Simulation summary

Within HSE, NaBaLaI6 [P3] is found to have a computed direct band gap of 3.947 eV. Within BEEF-vdW, rhombohedral CdZn2S2Se [R3m] is found to have a computed direct band gap of 0.654 eV. trigonal RaSr2Se3 [P-3m1] (+2% biaxial strain parallel to (11-20), zero out-of-plane strain) was studied in GGA-PBEsol, where its computed direct band gap equals 2.401 eV. tetragonal InGa2As3 [I-4m2] was studied in HISS, where its computed direct band gap equals 1.170 eV. monoclinic CdZn2STeSe [C2] was studied in RS-DDH, where its computed direct band gap equals 1.871 eV. Within GGA-PBEsol, K2Rb2SSe [P4mm] is found to have a computed direct band gap of 1.779 eV. tetragonal BaMgBiH [P4/nmm] was studied in r²SCAN, where its computed direct band gap equals 1.452 eV. Within GW (G0W0@PBEsol), cubic BAs (-2% [001] uniaxial strain) is found to have a computed direct band gap of 3.876 eV. As measured, unstrained BAs (F-43m) has a smallest direct gap of 4.12 eV (298 K, ellipsometry).